formula	case	method	remark	result
GaAs (110) surface, otherwise clean	reaction CH3* + H* → CH4(g) (recombinative desorption) at two bonded surface atoms (Al-CH3 and As-H), in-plane supercell area 1.35 nm²	r2SCAN+rVV10	-	R(C-H) in the transition-state geometry, new bond 1.61 angstrom; transition-state interatomic distance of the Al–C bond broken in the reaction 2.07 angstrom; transition-state interatomic distance of the As–H bond broken in the reaction 1.79 angstrom; lower bound on the size of the imaginary frequency along the reaction coordinate at the TS 986 cm⁻¹
H-passivated In0.5Ga0.5P(001) with a 2×2 reconstruction	reaction Ga(C2H5)3(g) + H* → Ga(C2H5)2* + C2H6(g) (exchange with a surface group; the molecule's C atom bonds to the surface group's H atom, and the rest of the molecule stays on the surface) at a surface P atom, 1 H/dimer, cell area 1.28 nm²	r2SCAN+rVV10	one random arrangement of the alloy	R(C-H) in the transition-state geometry, new bond 1.53 angstrom; transition-state interatomic distance of the Ga–C bond broken in the reaction 2.17 angstrom; transition-state interatomic distance of the P–H bond broken in the reaction 1.64 angstrom; lower bound on the size of the imaginary frequency along the reaction coordinate at the TS 925 cm⁻¹
hydroxylated α-cristobalite SiO2(101) (4.9 OH/nm², single silanols)	etch step (*O)3Si(CH3) + CF3(g) → (*O)3Si(CH2•) + CHF3(g) (CF3• taking H), A_cell = 1.63 nm²	r2SCAN+rVV10	-	C-H distance at the transition state (a bond that the reaction forms) 1.39 Å; carbon–hydrogen separation in the transition state for the bond that breaks 1.31 angstrom; lower limit for the imaginary reaction-coordinate frequency of the activated complex 1489 cm⁻¹
otherwise H-covered Al0.5Ga0.5N(0001)	reaction CH3* + H* → CH4(g) (recombinative desorption) at two neighbouring top atoms (Ga-CH3 and Ga-H), H on three top atoms in four, 1.02 nm² cell	r2SCAN+rVV10	one random arrangement of the alloy	saddle-point distance R(C···H) of the bond formed in the reaction 1.33 angstrom; saddle-point distance R(Ga···C) of the bond broken in the reaction 2.18 angstrom; saddle-point distance R(Ga···H) of the bond broken in the reaction 1.96 angstrom; lower limit for the imaginary reaction-coordinate frequency of the activated complex 962 cm⁻¹